Calculated properties

Crystal & Space group & Functional & Result \\
\hline
tetragonal Pb2Rh4Ti5 & I4/mmm & r²SCAN+rVV10 & density 9.06 g/cm³; cohesive energy 5.44 eV/atom; states at Fermi level 0.63 per eV per atom \\
BeNiF6 & Pbca & r²SCAN+rVV10 & density 3.15 g/cm³; energy above competing phases 24 meV/atom; cohesive energy 4.07 eV/atom \\
orthorhombic PtRh2Te2 & Cmcm & r²SCAN & volume 18.6 Å³ per atom \\
Zn2ScO2N & R-3m & HSE06+D3 & calculated band gap 1.97 eV \\